DFT results

1. Al1 Ir1 O8 V2 (space group Cmm2): r²SCAN+U net spin moment 0.00 μB/atom
2. Ca2 Hg5 In1 (space group Amm2): r²SCAN+rVV10 net spin moment 0.00 μB/atom
3. Ba1 N6 Pa1 W2 (space group Cmcm): r²SCAN+rVV10 net spin moment 0.00 μB/atom
4. Ca1 La1 Li1 O6 W1 (space group P$\bar{1}$): r2SCAN net spin moment 0.00 μB/atom
5. Zn31SnTe32 (space group P-43m): r²SCAN+rVV10 net spin moment 0.00 μB/atom
6. Al1 B2 In1 O6 (space group R$\bar{3}$): r2SCAN net spin moment 0.00 μB/atom
7. Cs3 F8 Ga2 H5 N2 (space group P1): HSE06 net spin moment 0.00 μB/atom
8. Al3 Ba1 Li1 N4 (space group P$\bar{1}$): r2SCAN net spin moment 0.00 μB/atom
9. Al1 O32 Ti15 (space group P$\bar{4}$m2): r²SCAN+U (remark: the magnetic order is undecided) net spin moment 0.02 μB/atom
10. Ac1 Ge2 Ru2 (space group I4/mmm): r2SCAN net spin moment 0.00 μB/atom
11. AlP (space group Pbca): r²SCAN+rVV10 net spin moment 0.00 μB/atom
12. Cd1 In2 Pd1 Te4 (space group I$\bar{4}$2m): r²SCAN+rVV10 net spin moment 0.00 μB/atom
13. Cs5 Cu1 Se12 Y6 (space group P2$_{1}$/m): r²SCAN+rVV10 net spin moment 0.00 μB/atom
14. In1 Li1 Mg6 O8 (space group I4/mmm): r²SCAN+rVV10 net spin moment 0.00 μB/atom
15. Bi2 Na4 S1 (space group I4/mmm): r²SCAN+rVV10 net spin moment 0.00 μB/atom
16. LaCu3V4O12 (space group Im-3): r2SCAN net spin moment 0.10 μB/atom
17. Ba1 P2 Ti1 (space group P4/nmm): r2SCAN net spin moment 0.00 μB/atom
18. Ti3O (space group P-31c): r2SCAN net spin moment 0.00 μB/atom
19. Fe2 Pd7 (space group Fmmm): r2SCAN net spin moment 1.01 μB/atom
20. Zn35Pd2O39 (space group P3): HSE06 net spin moment 0.00 μB/atom
21. Cu2Mg7O9 (space group I4/mmm): HSE06 (remark: the magnetic order is undecided) net spin moment 0.00 μB/atom
22. H2 Ni1 Si1 Tb1 (space group P6$_{3}$/mmc): r2SCAN (remark: 4f moments left out) net spin moment 0.00 μB/atom
23. Bi1 Ge1 H1 O1 Se3 Sr1 (space group C2/m): r²SCAN+rVV10 net spin moment 0.00 μB/atom
24. Cu3Sc2AlO6 (space group P-3m1): r2SCAN net spin moment 0.00 μB/atom
25. Bi7 K3 Na3 Te14 (space group Pm): r²SCAN+rVV10 net spin moment 0.00 μB/atom
26. Y8Co4PdSi4H3I7 (space group Cm): r2SCAN (remark: the magnetic order is undecided) net spin moment 0.06 μB/atom
27. Ca2 H2 O2 Pt1 S2 (space group C2/m): r2SCAN net spin moment 0.00 μB/atom
28. ZrRe3N6 (space group P63/mcm): r2SCAN net spin moment 0.00 μB/atom
29. La1 S6 Sc1 Zr2 (space group C2/m): r2SCAN net spin moment 0.00 μB/atom
30. Ba1 Nb1 O7 Re1 (space group R$\bar{3}$): r2SCAN net spin moment 0.00 μB/atom
31. TiNbTe4 (space group P21/m): r²SCAN+D4 net spin moment 0.00 μB/atom
32. Cl12 Ge4 H4 N1 Tl3 (space group P1): r²SCAN+rVV10 net spin moment 0.00 μB/atom